DFT results

formula	symmetry	case	functional	remark	result
Ge1 Ni4 Si3	Pm, No. 6	ε_[100] = +1%, uniaxial	LAK	doubtful: the k-mesh, or the interpolation on it, may be too coarse	density of states within about 0.2 eV of the Fermi energy 0.254 states/eV per atom
TaTiW2	Pmmm	-	r2SCAN meta-GGA	-	density of states within about 0.2 eV of the Fermi energy 1.182 states/eV per atom; average band velocity magnitude at EF 4.615 10⁵ m/s